gas-phase dissociation GaMe2(OAc) → GaMe2 + OAc; ωB97M-V//ωB97X-D3(BJ) (remark: not checked against measurements); bond dissociation energy at 0 K: 5.07 eV
gas-phase dissociation SiEtF → SiF + C2H5; r2SCAN-D4//ωB97X-D3(BJ) (remark: not checked against measurements); bond dissociation energy at 0 K: 2.77 eV
gas-phase dissociation Ru(CO)2(CNMe) → Ru(CO)(CNMe) + CO, CNMe: methyl isocyanide; ωB97M-V//ωB97X-D3(BJ) (remark: not checked against measurements; a ground state's spin is unsure); bond dissociation energy at 0 K: 1.78 eV
gas-phase dissociation SiI(NMe2) → Si(NMe2) + I; CCSD(T)//ωB97X-D3(BJ) (remark: not checked against measurements); bond dissociation energy at 0 K: 2.94 eV
the gas-phase dissociation MgMe(NH2) → MgMe + NH2; r2SCAN-D4//ωB97X-D3(BJ) (remark: not checked against measurements); bond dissociation energy at 0 K: 3.36 eV
gas-phase dissociation NbMe4 → NbMe3 + CH3; CCSD(T)//ωB97X-D3(BJ) (remark: not checked against measurements); bond dissociation energy at 0 K: 2.88 eV
the gas-phase dissociation HfCl3(NC4H8) → HfCl2(NC4H8) + Cl, ligand: pyrrolidino; B2GP-PLYP-D3(BJ)//ωB97X-D3(BJ) (remark: not checked against measurements); bond dissociation energy at 0 K: 5.36 eV
gas-phase bond fission of RuO2Br2 yielding RuO2Br + Br; PBE0-D3(BJ)//ωB97X-D3(BJ) (remark: not checked against measurements); bond dissociation energy at 0 K: 1.96 eV
the gas-phase dissociation Hacnac → CH3NHC(CH3)CHCO + CH3, parent molecule: 4-methylamino-3-penten-2-one; r2SCAN-D4//ωB97X-D3(BJ) (remark: not checked against measurements); bond dissociation energy at 0 K: 3.39 eV
gas-phase dissociation Sn(vinyl)3 → Sn(vinyl)2 + C2H3; r2SCAN-D4//ωB97X-D3(BJ) (remark: not checked against measurements); bond dissociation energy at 0 K: 1.79 eV
gas-phase dissociation GaBr3(NHMe2) → GaBr2(NHMe2) + Br; r2SCAN-D4//ωB97X-D3(BJ) (remark: not checked against measurements); bond dissociation energy at 0 K: 3.83 eV
the gas-phase dissociation Zn(SiCl3)Cl → Zn(SiCl3) + Cl; B2GP-PLYP-D3(BJ)//ωB97X-D3(BJ) (remark: not checked against measurements); bond dissociation energy at 0 K: 4.41 eV